Zn3N2 in C2/m by HSE06 hybrid DFT => lowest optical-branch frequency at the BZ center (negative for an imaginary mode) 16.28 1/cm
HfNiSi4 in R-3m by MS0 => E_form -0.18 eV/atom
Mg2CdHgS2Se2 in Pmm2, -1.5% biaxial strain in the (010) plane by DFT (PBEsol) (remark: doubtful) => mean electronic dielectric constant ε∞ 6.281, mean long-wavelength refractive index 2.506
FeCuAl in P4/nmm by LDA (VWN) => density of states within about 0.2 eV of the Fermi energy 0.491 states/eV per atom, near-EF spin polarization -6.54 %, highest spin magnetic moment among all atomic sites 1.951 Bohr magnetons
Sn3P4 in P-43m, in the unit cell of Ge3P4 by DFT (PBEsol) => density of states within about 0.2 eV of the Fermi energy 0.122 states/eV per atom
Pd2Cu in I4/mmm by MACE-MPA-0 (machine-learned potential) (remark: without LO-TO splitting) => ω_max(Γ) 201 1/cm
BaCu2BP in I4mm by SevenNet-l3i5 (machine-learned potential) => Hill shear modulus 28.52 GPa, E_Hill 74.50 GPa, C11 140.8 GPa, C12 19.74 GPa, C13 47.34 GPa, C33 76.92 GPa
V3Si5Ge in C2 by DFT (PBEsol) => polycrystalline P-wave velocity 8.480 km/s, transverse sound velocity vt of the polycrystalline aggregate 5.322 km/s, Debye temperature from elastic wave velocities 747.2 K
MoVS2Se2 in P-6m2 by rVV10+SOC => computed bandgap 0.00 eV
Li3YSc2S3Te3 in P31m, (10-10)-plane biaxial strain: +0.8% by DFT (PBEsol) => average volume per atom 24.3 Å^3/atom
AuInO2 in R-3m by r2SCAN meta-GGA => E_form -1.17 eV/atom
wurtzite BeS in P63mc by HSE06 hybrid DFT => computed min. direct gap 6.272 eV